Calculated properties

* Au₃Sn (Pm3̄m): DFT-PBEsol bulk modulus B 128 GPa
* Mn₂CuAl (Pmmm), strained +0.75% in shear between [010] and [100]: DFT-PBEsol mean NN distance 2.561 Å, minimum first-shell coordination distance d_min of Cu 2.556 Å, longest Cu–X distance (X = first-shell neighbor) 2.679 Å
* ordered Sn₀.₂₅Si₀.₂₅Ge₀.₅ (R3m): DFT-r2SCAN density of states N(E) averaged over approximately EF ± 0.2 eV 0.027 states/eV per atom
* MgGeSn₂N₄ (C2), strained +1.5% in shear between [001] and [010]: PBE+D3 (remark: doubtful: the cell isn't fully relaxed) calculated Eg^dir 0.945 eV
* In3AsSb2 (I-4m2), +2.25% biaxial strain in the (001) plane: DFT-PBE (remark: without LO-TO splitting) maximum zone-center phonon frequency (no LO-TO splitting) 184 1/cm
* ordered Si₀.₂₅Ge₀.₇₅O₂ (C2), +1% axial strain in the [010] direction: DFT-r2SCAN volume 15 Å3/atom
* KLaPdO₃ (C2/m), +0.8% isotropic strain within the (010) plane: DFT-PBE calculated VBM–CBM gap 0.4 eV
* TiTaW2 (Pmmm): DFT-PBEsol ΔEf 0.0 eV atom⁻¹
* tetragonal Ruddlesden-Popper Sr₃Hf₂O₇: DFT-HSE06 calculated VBM–CBM gap 5.2 eV
* Rb2PtCl4 (P4/mmm): PBE0@PBE calculated Eg^dir 4.266 eV
* ordered In₀.₅Ga₀.₅P₀.₂₅Sb₀.₂₅As₀.₅ (C2): PET-OMAD-S (machine-learned potential) ΔEf -0.2 eV atom⁻¹
* NbWCo4 (F-43m): MACE-MPA-0 (machine-learned potential) (remark: without LO-TO splitting) maximum zone-center phonon frequency (no LO-TO splitting) 325 1/cm